Ba$_{2}$SnTe$_{3}$ (C2/c), under 1.5 GPa pressure; hybrid DFT (HSE06); theoretical smallest direct gap: 2.160 eV
Pt3Au (Cmmm); DFT (r2SCAN); length of lattice vector a: 5.624 Å; b-axis length: 8.019 Å; c lattice constant: 2.807 Å; volumetric mass density: 20.52 g/cm^3; average nearest-neighbor distance: 2.807 Å
Ta2Mn3Al (Cmmm); DFT-PBEsol; DOS within ~0.2 eV of E$_{F}$: 0.744 states/eV per atom; spin polarization near the Fermi level: -73.02 %; largest on-site spin moment: 0.786 Bohr magnetons
Mo$_{2}$FePt$_{9}$ (P4/mmm); r2SCAN+rVV10; total magnetic moment per atom: 0.65 μ_B/atom
Ta$_{5}$Ni (Cmmm); DFT (r2SCAN); theoretical band gap: 0.00 eV
In$_{2}$Bi$_{3}$Sb (P$\bar{6}$m2), uniaxial strain ε = -3% along [0001]; DFT (r2SCAN) (remark: doubtful: the k-mesh, or the interpolation on it, may be too coarse); average volume per atom: 29.9 Å³/atom
Sc4O3 (I4/mmm); MACE-MPA-0 (machine-learned potential); lowest zone-center optical phonon frequency (negative if imaginary): 154.8 cm^-1
CuAlF$_{4}$ (P$\bar{4}$3m), under 2 GPa pressure; SevenNet-l3i5 (machine-learned potential); average volume per atom: 13.8 Å³/atom
FeTeCl$_{7}$ (P1), under 2 GPa pressure; HSE06+D3(BJ); theoretical band gap: 2.90 eV
TiNb$_{5}$B$_{3}$ (R3); hybrid DFT (HSE06) (remark: doubtful: it includes the strain energy of another functional's geometry); E$_{f}$: -0.38 eV per atom
Sn$_{3}$GeTe$_{4}$ (P2/c), uniaxial strain ε = +1.5% along [001]; DFT (r2SCAN); optical absorption threshold at 10 per micron: 0.804 eV; power reflection coefficient at 589 nm: 70.55 %; refractive index at a wavelength of 589 nm: 3.401; extinction coefficient k at 589 nm: 5.180; refractive index at a wavelength of 193 nm: 1.377; extinction coefficient k at 193 nm: 1.685
KTlAu$_{2}$I$_{4}$ (I222), -3.6% equibiaxial strain in (010), other strain components zero; MN12-SX; theoretical band gap: 3.36 eV
Se (selenium) (R$\bar{3}$m), under 1.5 GPa pressure; SCAN+rVV10 (remark: doubtful: the result may have an error that comes from the set-up or the analysis); power reflection coefficient at 589 nm: 44.59 %; refractive index at a wavelength of 589 nm: 2.971; extinction coefficient k at 589 nm: 2.383; vs experimental value: Se (amorphous) at ambient pressure: refractive index 2.45 (at about 1-5 um)
Al$_{3}$BAs$_{4}$ (Cm), at the lattice parameters of Ga$_{3}$BAs$_{4}$; hybrid DFT (HSE06); theoretical smallest direct gap: 1.670 eV
hexagonal diamond Si (P63/mmc); PET-MAD-S 1.6 (machine-learned potential); structural energy difference relative to the P43212 form: -229.6 meV atom⁻¹
Rh$_{5}$Co (P$\bar{3}$m1), biaxially strained by +1% in the (0001) plane; PBEsol+DMFT; largest screened d-shell local moment in the paramagnetic phase: 1.020 Bohr magnetons; max. instantaneous d moment: 1.769 Bohr magnetons; quasiparticle mass enhancement: 1.664
Fe$_{3}$Zn (Fm$\bar{3}$m); DFT-PBEsol; average volume per atom: 11.5 Å³/atom
Sr$_{2}$HfZrP$_{4}$ (Cmmm), P2/m-ordered, unlike-pair fraction 62%; MACE-MPA-0 (machine-learned potential); average volume per atom: 22.9 Å³/atom
LaInOSe$_{2}$ (P4/nmm); DFT (r2SCAN); E$_{f}$: -2.07 eV per atom
TmCsTe$_{2}$ (R$\bar{3}$m); DFT-PBEsol; DOS within ~0.2 eV of E$_{F}$: 2.405 states/eV per atom; average band velocity magnitude at E$_{F}$: 0.660 10⁵ m/s; spin polarization near the Fermi level: -84.80 %; largest on-site spin moment: 1.518 Bohr magnetons
Zn$_{2}$Sn$_{2}$SiO$_{8}$ (C2/m); DFT (r2SCAN); average volume per atom: 12.1 Å³/atom
Cs$_{2}$NaCrF$_{6}$ (Fm$\bar{3}$m); hybrid DFT (HSE06); B$_{0}$: 38 GPa
CoSc$_{2}$O (R$\bar{3}$m), uniaxial strain ε = -2% along [0001]; r2SCAN+rVV10; DOS within ~0.2 eV of E$_{F}$: 0.662 states/eV per atom; average band velocity magnitude at E$_{F}$: 3.186 10⁵ m/s; E$_{strain}$: 3.491 meV atom⁻¹; uniaxial stress (tension positive): -4.341 GPa
Ba$_{3}$Sc$_{2}$Cr$_{2}$As$_{2}$O$_{5}$ (I4/mmm), biaxially strained by -2% in the (100) plane; DFT (r2SCAN); average volume per atom: 17.6 Å³/atom